Calculated properties

With r²SCAN, we obtain for Cr2SiO4 [Fddd] a total magnetic moment per atom of 0.00 μ_B/atom.
Calculations on Pa2CCl2 [R-3m] with r2SCAN+D4 yield a total magnetic moment per atom of 0.00 μ_B/atom.
Calculations on PuPdAl [Imma] with r²SCAN yield a total magnetic moment per atom of 0.00 μ_B/atom.
Calculations on SrAu11In [C2/m] with r²SCAN yield a total magnetic moment per atom of 0.00 μ_B/atom.
Calculations on ZnIn2SnP4 [I-4] with r²SCAN yield a total magnetic moment per atom of 0.00 μ_B/atom.
With r²SCAN, we obtain for Mn3Al2Ge [C2/m] a total magnetic moment per atom of 0.00 μ_B/atom.
With r2SCAN0, we obtain for Ca6ZrO8 [Fm-3m] a total magnetic moment per atom of 0.00 μ_B/atom.
With r²SCAN, we obtain for VHf7O16 [Fm-3m] (remark: the magnetic order is undecided) a total magnetic moment per atom of 0.04 μ_B/atom.
With r²SCAN, we obtain for Pt3Co3Ti2 [Pmmm] a total magnetic moment per atom of 0.34 μ_B/atom.
Calculations on CrSrF4 [I4/mcm] with r²SCAN (remark: the magnetic order is undecided) yield a total magnetic moment per atom of 0.67 μ_B/atom.
With r2SCAN+rVV10, we obtain for Al2SeS2 [I4_1md] a total magnetic moment per atom of 0.00 μ_B/atom.
Calculations on AlCuSiSe4 [I-4] with HSE06 yield a total magnetic moment per atom of 0.00 μ_B/atom.